First-principles data

Within DFT (r2SCAN), NaMnAs (P4/nmm) (at 300 K) is found to have a lattice component of thermal conductivity (κl) of 4.5 W m⁻¹ K⁻¹, a lattice thermal conductivity κ_pure of isotopically pure material of 4.5 W m⁻¹ K⁻¹, a phonon thermal conductivity for a grain size of 100 nm of 3.4 W m⁻¹ K⁻¹, a lattice thermal diffusivity (D_lat) of 2.4 mm²/s, a heat capacity at constant volume (Cv) of 1.92 MJ/(m³ K) and a heat-capacity-weighted relative anharmonic linewidth (% of phonon frequency) of 1.2.